First-principles data

formula	system	functional	remark	grafting energy per molecule from the vapour onto the ungrafted surface (favourable when negative) [eV]
clean Cu(100)	ordered monolayer of the phosphonic acid C4H11O3P (R-PO(OH)2 → RPO3H* + ½ H2, R = butyl), 4.51 molecules per nm², 2 per cell	optB88-vdW on rev-vdW-DF2 geometries	not checked against measurements	-2.25